Compound, Space group, Case, Theory, Remark, Result
tetragonal MgPt₅P, P4/mmm, "P-site Cl (Cl_{P}), 1 in 4", SevenNet-0 (machine-learned potential), -, substitutional energy 4.89 eV
Ti2Nb5Mo, I4/mmm, "(100) surface, 6.8 Å film", r2SCAN+D3(BJ)-ATM, -, average DOS within approximately ±0.2 eV of the Fermi level 1.223 states/eV per atom
orthorhombic Ca₂VO₃, Immm, "neutral O vacancy (Vac_{O}) (site 1 of 2), 36-atom cell", r2SCAN+D3(BJ), -, total spin magnetic moment of the cell 0.000 μB; maximum spin magnetic moment on a single atom 2.439 μB
monoclinic HfTi₄MoN₆ (100) surface, C2/m, 13.6 Å film, r2SCAN+D3(BJ)-ATM, -, surface energy σ 2.92 J/m^2
monoclinic Sc₂Cu₂Si₃, P2₁/m, -, HSE06 hybrid DFT, -, average DOS within approximately ±0.4 eV of the Fermi level 0.214 states/eV per atom
cubic Cr₄SnSe₈, F-43m, "neutral Cr vacancy (V_{Cr}), 26-atom cell", HSE06 hybrid DFT, -, average DOS within approximately ±0.4 eV of the Fermi level 0.107 states/eV per atom; degree of spin polarisation around EF 71.54 %; total spin magnetic moment of the cell 17.93 μB; maximum spin magnetic moment on a single atom 3.104 μB
rhombohedral CdZn₂S₂Se (11-20) surface, R3m, 5.9 Å film, HSE06 hybrid DFT, -, conduction band minimum below the vacuum level 3.43 eV
tetragonal Mg₃AuZn₂ (110) surface, P4/mmm, 7.0 Å film, DFT (PBEsol), doubtful, average DOS within approximately ±0.2 eV of the Fermi level 0.425 states/eV per atom